Computed values

When a 6-atom Pd cluster on Cu(100) (unreacted with the surface) is calculated with PBEsol (remark: the same calculation in r2SCAN+rVV10 missed its lab check; a larger cell may hold a lower, longer shape), the energy of the heaped or upright form less the flat-lying form is 1.04 eV.
When TiCpCl3 dechlorination (TiCpCl3* + AlH2* → TiCpCl2* + AlH2Cl*) on the Al termination of γ-TiAl(110) is calculated with harmonic transition-state theory on optB88-vdW//rev-vdW-DF2 (remark: the same calculation in rev-vdW-DF2 missed its lab check on barriers; a bond is so stretched that an adsorbate may be little more than its pieces), the 300 °C reverse rate constant per site at unit coverages, log10(k/s⁻¹) is 0.8.